CoGa3 (P42/mnm), (100) surface, ending in half a plane of Ga over CoGa2 by r²SCAN => electron work function 4.34 eV